Calculated properties

According to DFT-HSE06, trigonal CaLaPd2As2 (P-3m1, no. 164) has a N(E) within ~0.2 eV of EF of 0.195 states/eV per atom.

According to SevenNet-0 (machine-learned potential), tetragonal Ba2Zr2N5 (P4/mmm, no. 123) has a softest optical mode frequency at q = 0 (negative if unstable) of 44.33 1/cm.

At the DFT-PBEsol level, trigonal Ba2MnZnO2SeS (P3m1, no. 156) (in the Sr2MnZnO2SeS lattice) shows a magnetization M of 0.62 Bohr magnetons per atom.

According to PET-OMat-S (machine-learned potential), monoclinic Ti7MnB8 (Cm, no. 8) (remark: without LO-TO splitting) has a highest-frequency Γ mode without LO–TO splitting of 806 1/cm.

According to AM05, NiAgRu6 (P2/m) has a N(E) within ~0.2 eV of EF of 0.967 states/eV per atom.

According to EAM (force field), rhombohedral TaTiAl10 (R-3, no. 148) ((11-20)-plane biaxial strain: -1.5%, cell clamped out of plane) (remark: doubtful: it relaxed to a cell whose proportions differ from the given one's by over 8%) has a strain-induced change in total energy of 3.425 meV atom⁻¹ and an average in-plane stress (tensile positive) of -2.230 GPa.

At the DFT-r2SCAN level, tetragonal ScMnPb (P4/nmm, no. 129) (remark: doubtful) shows a softest optical mode frequency at q = 0 (negative if unstable) of 58.52 1/cm.

At the WC level, tetragonal SrCu2S2 (I4/mmm, no. 139) shows a computed band gap Eg of 0.92 eV.

According to WC, trigonal LiRhSe2 (P-3m1, no. 164) (4 GPa) has a computed band gap Eg of 0.26 eV.

At the DFT-r2SCAN level, Ta3Nb2VAs3P3 (C2) (+3% uniaxial strain along [001]) shows a volume of 16.5 Å^3/atom.

According to rVV10, trigonal MoW3S7Te (P3m1, no. 156) has a computed band gap Eg of 0.25 eV.

At the v2-sregTM level, KPF6 (R-3) (+5.4% shear strain between [0001] and [11-20]) shows a computed direct band gap of 7.688 eV.